formula, symmetry, system, method, remark, IP [eV]
AlCo2Ta2Sb, "I-42d, #122", "(110) surface plane, film thickness 10.2 Å", r²SCAN, -, 4.3
Mn2ZrWO8, Cmmm, "(010) surface, 10.5 Å film", r²SCAN, not the ground state, 6.2
Ge-III, -, "(100) surface plane, 11.9 Å layer with hydrogen surface passivation", HSE06, -, 5.2
BiAgSr, "P6_3mc, #186", "(11-20) surface plane, film thickness 7.3 Å", HISS, -, 4.1
antifluorite Rb2O, "Fm-3m, #225", "(110) surface plane, film thickness 19.0 Å", PBEsol, -, 2.2
SnFr2I4, -, "(100)-oriented film, approximately 9 Å thick, indexed in the ordered unit cell, with Br on the outermost I sites", HSE06, -, 5.0
Sr2OTe, "Cmcm, #63", "(110) surface plane, film thickness 16.2 Å", PBEsol, -, 4.3
ScNbPt2Sn2, Pmn21, "(100) surface, 8.8 Å film", PBEsol, -, 4.2